DFT results

[PET-OMat-S (machine-learned potential)] MnCu4Cd5 in P4/mmm: incompressibility = 81 GPa